{"formula": "CaCuLaSSe2", "sg": "Cmcm", "case": "bismuth atom occupying a calcium lattice site (Bi(Ca)), 1-in-6 replacement", "xc": "r2SCAN+D3(BJ)", "energy of substitution [eV]": 5.06}
{"formula": "Ca3GaIn(001) surface", "sg": "Cmcm", "case": "7.9 Å slab", "xc": "GGA-PBEsol", "E_surf [J/m2]": 0.69}
{"formula": "CaAlGaB2O7", "sg": "R3c", "xc": "GGA-PBEsol", "electron effective mass [mₑ]": 0.57}
{"formula": "B2Pt6Y", "sg": "P6/mmm", "case": "neutral yttrium vacancy (V(Y)), 54-atom supercell", "xc": "optB88-vdW", "DOS within ~0.4 eV of E_F [states/eV per atom]": 0.313}
{"formula": "Co4Cu3HgS8", "sg": "R-3m", "xc": "r²SCAN", "formation energy [eV/atom]": -0.36}
{"formula": "Ruddlesden–Popper Sr3Ti2O7", "sg": "I4/mmm", "xc": "optB88-vdW", "theoretical width of the largest electronic gap close to E_F [eV]": 1.927, "theoretical ε(lowest unoccupied) − ε(highest occupied) [eV]": 1.927, "experiment": "band gap 3.2 eV (layered perovskite)"}
{"formula": "Ir3La7", "sg": "P63mc", "xc": "r²SCAN", "DOS within ~0.4 eV of E_F [states/eV per atom]": 1.020}
{"formula": "Ir3V(10-10) surface", "sg": "P63/mmc", "case": "9.4 Å slab", "xc": "MS-B86bl", "remark": "doubtful: it includes the strain energy of another functional's geometry", "E_surf [J/m2]": 3.17}
{"formula": "Sc6As5Se", "sg": "C2/m", "xc": "r2SCAN+rVV10+SOC", "DOS within ~0.4 eV of E_F [states/eV per atom]": 0.199}
{"formula": "Sc4STe5", "sg": "C2/m", "xc": "GGA-PBEsol", "formation energy [eV/atom]": -1.28}
{"formula": "AuCu8", "case": "(101) surface slab, approx. thickness: 10 Å, orientation: {311} (parent cubic basis), substitution: Mn for outermost Cu", "xc": "HSE", "total magnetic moment per atom [μ_B/atom]": 1.04}
{"formula": "IrSiSr(001) surface", "sg": "P213", "case": "9.7 Å slab", "xc": "LDA", "DOS within ~0.2 eV of E_F [states/eV per atom]": 0.418}